{"compound": "Si(NH2)3-NH2 + H2O reaction in aqueous solution (H2PO4⁻-assisted Si–N cleavage, silicon nitride cluster model)", "system": "3 further explicit waters, etchant at 1 mol/L, associative path", "method": "ωB97M-V/SMD//B3LYP-D4", "remark": "this method missed its lab check", "E_el(INT3, adduct) − E_el(separated reactants) [kJ mol⁻¹]": -61.6, "relative electronic energy of intermediate 4 (adduct, separated reactants = 0) [kJ mol⁻¹]": -66.2, "electronic energy change from the separated reactants to the fourth transition state (transfer of hydrogen) [kJ mol⁻¹]": -63.1, "electronic energy of the 5th intermediate (adduct) minus the sum of the electronic energies of the isolated reactants [kJ mol⁻¹]": -82.1, "electronic energy of the fifth transition state relative to the separated reactants (2 H transfers) [kJ/mol]": -74.8, "electronic energy of the sixth intermediate relative to the separated reactants (adduct) [kJ/mol]": -132.9}
{"compound": "Si-O bond breaking by HF(aq) in SiO2 modeled as a SiF3-OSi(OH)3 cluster", "system": "3 further explicit waters, etchant at 1 mol/L, associative path", "method": "ωB97M-V/SMD//B3LYP-D4", "remark": "this method missed its lab check", "E_el(INT3, adduct) − E_el(separated reactants) [kJ mol⁻¹]": -74.6, "electronic energy of the fourth transition state (Si–O bond breaking) with respect to the isolated reactants [kJ mol⁻¹]": -52.5, "electronic energy of the exit-channel complex relative to the separated-reactant asymptote [kJ mol⁻¹]": -67.2}